Simulation summary

We ran LDA on r²SCAN+rVV10 geometries on a free-standing (100) slab of polar orthorhombic (Pca21) Hf0.5Zr0.5O2 with 6 cation layers (polar axis c, Hf and Zr in alternate planes, 1×2 cell, bare, doped with 1 Sr for Hf and 1 O vacancy per 51 Å² cell, dopants in the second cation layer at the face with the lower vacuum level before doping) (remark: the same calculation in r2SCAN+rVV10 missed its lab check; includes a lasting rearrangement of the host) and found that its segregation energy from the film's middle (negative if favorable) is -0.811 eV per Sr. When a free-standing (001) slab of polar orthorhombic (Pca21) ZrO2 with 6 cation layers (P along [001], 1×2 supercell, 2 each of OH⁻ on the (+) polar surface and H⁺ on the (−) polar surface, Zr-site doping with 1 Sr plus 1 O vacancy per 53 Å² supercell, Sr in cation layer 1 counted from the (−) surface) is calculated with LDA on r²SCAN+rVV10 geometries (remark: the same calculation in r2SCAN+rVV10 missed its lab check), the segregation energy from the film's middle (negative if favorable) is -1.571 eV per Sr.